Computed values

1. amorphous Al2O3 with 7.2 OH/nm², reaction C3H9OSi* + H2 → C3H10OSi + H* at a full inhibitor layer of (dimethylamino)trimethylsilane (bound by SiMe3(NMe2) + H* → SiC3H9* + C2H7N; 2.7 per nm²), lateral cell area: 1.11 nm²: r2SCAN+rVV10 (remark: one patch of a glass that a learned potential made; the slab has a lower form) H-Al distance of the bond formed in the reaction, in the product geometry 1.60 Å